Simulation summary

r²SCAN gives Rb2K3TeO6 in C2/m an electrons per atom (filled shells, Rb 4p) of 5.9, a band centre from the Fermi level (filled shells, Rb 4p) of -9.73 eV, an electrons per atom (filled shells, K 3p) of 6.0, a band centre from the Fermi level (filled shells, K 3p) of -12.80 eV, an electrons per atom (filled shells, Te 5s) of 0.7 and a band centre from the Fermi level (filled shells, Te 5s) of -8.42 eV.

r²SCAN+rVV10 gives CaAs in P6$_{3}$/mmc, hexagonal a width of hyperbolic range of 1.64 eV and a mean interband ε2 from 800 to 2500 nm of 0.03.

r²SCAN gives Ca3Hf2NbN6 in C2/m a volume of 12.6 Å³ per atom.

r²SCAN predicts that YZnSbO in P4/nmm has an electron effective mass of 0.95 electron masses.

r²SCAN+rVV10 gives HfS2 in R-3m a hole mass (in the ab plane) of 1.9 m_e and a hole mass (along c) of 0.41 m_e.

r²SCAN predicts that MgScRhO$_{4}$ in Imma, orthorhombic has a quadrupole coupling size (Sc) of 8.80 MHz, a highest NQR line (Sc) of 1.69 MHz, a field gradient Vzz (Rh) of -2.64 ×10²¹ V/m² and a field gradient's asymmetry (Rh) of 0.12.

r²SCAN+rVV10 predicts that CsRbTl$_{2}$Br$_{8}$ in I$\bar{4}$, tetragonal has an electron effective mass of 0.71 electron masses.

r²SCAN gives the Mössbauer hyperfine parameters of 193Ir in GdIrSi in Pnma, orthorhombic an isomer shift against Ir metal (Ir) of 0.41 mm/s.